Simulation summary

Mg<sub>2</sub>SnPbO<sub>4</sub> (I4mm) by PBE+D3(BJ) -> V/N 17.2 Å³/atom
Si5GeC2 (I-42m) by PBEsol -> V/N 14.8 Å³/atom
Al<sub>4</sub>Ta<sub>3</sub>NbO<sub>16</sub> (Immm) by r2SCAN -> V/N 10.3 Å³/atom
InGa<sub>2</sub>Al<sub>3</sub>N<sub>6</sub> (P31m) by r²SCAN+D3(BJ) -> V/N 11.4 Å³/atom